Calculated properties

Formula  System  Method  Remark  Result
F on O's site in amorphous InGaZnO4 (cooled at 3 K/ps)  at an O site originally bonded to Ga at 1.87 Å, Zn at 2.06 Å, In at 2.12 Å  DFT-HSE06  a learned potential made the glass; not checked against measurements; one site in one model; includes a lasting rearrangement of the glass  (+1/−1) level's depth below the conduction band minimum -0.78 eV
(101)-oriented α-cristobalite SiO₂ with 4.9 × 10¹⁴ surface Si-CH₃ groups/cm²  O atom (in CO2; bonded to C) of reacted CO2 (turned into C2H3O2 (with CH3 from the slab, on Si)), at a coverage of 0.61/nm²  r2SCAN on r2SCAN+rVV10 geometries  other products may be lower  net Bader charge of the oxygen atom in the ground state -1.19 e; Bader charge of O with the core hole (hole charge included) -0.66 e; ΔN_Bader of the adsorbate (core-hole state minus ground state, overestimates charge transfer) 0.40